Simulation summary

Q: What does HSE06 with independent particles give for Ga$_2$GeTe [P$\bar{4}$m2] (wavelength: 248)?
A: The absorption coefficient α at λ = 248 nm from the HSE06 band structure is 148.88 per μm and the ε$_∞$ (HSE06-IPA) is 11.46.

Q: What does HSE06 (with r²SCAN's spin-orbit coupling added) give for Pb$_2$OF$_2$ [P4$_2$/nmc] (gap: HSE06, wavelength: 589, thickness: 500)?
A: The calculated electronic band gap E$_g$ with SOC included is 3.70 eV and the calculated difference between the minimum direct and fundamental band gaps including spin–orbit coupling is 0.19 eV.